| formula | case | theory | remark | reorganization energy in charge state 0, from the optimized geometry of charge state -1 [eV] | Huang–Rhys factor in charge state 0, starting from the geometry of charge state -1 | effective mode energy in charge state 0, one-dimensional 0/-1 configuration coordinate [meV] | reorganization energy in charge state -1, from the optimized geometry of charge state 0 [eV] | Huang–Rhys factor in charge state -1, starting from the geometry of charge state 0 | effective mode energy in charge state -1, one-dimensional 0/-1 configuration coordinate [meV] |
|---|---|---|---|---|---|---|---|---|---|
| 4H-silicon carbide | Al dopant on a C site ($\mathrm{Al_{C}}$), C_h site, net magnetic moment 1 μB at q = 0 and 0 μB at q = -1, not the lowest-energy form but a metastable one at q = -1 | DD-r2SCAN | the same atoms are lower as another defect; such values missed their lab check | 0.36 | 5.3 | 61 | 0.38 | 5.3 | 63 |